| Formula | Space group | Theory | Elastic Debye temperature θD [K] |
|---|---|---|---|
| NiNb₂O₆ | C2/m | r²SCAN | 449.8 |
| NbTi3Si2Ge2 | Pm | GGA-PBEsol | 496.6 |
| Hg₂Be₄S₃Se₃ | P3m1 | GGA-PBEsol | 311.0 |
| Ag2HgPbSe2Te2 | Fmm2 | GGA-PBEsol | 130.7 |
| CsKS₂ | Imm2 | GGA-PBEsol | 127.7 |
| Nb₂CSb | R3̄m | GGA-PBEsol | 328.9 |
| TiMoNi | I4mm | GGA-PBEsol | 316.6 |
| GaSc₂In₂N₅ | C2/m | GGA-PBEsol | 614.1 |
| K₄Na₂PAs | P6̄m2 | HISS | 253.5 |
| SrVO₂ | C2/m | GGA-PBEsol | 561.4 |
| NaBZrO4 | I-4 | HISS | 425.4 |
| MgCaAuAg | F4̄3m | GGA-PBEsol | 180.1 |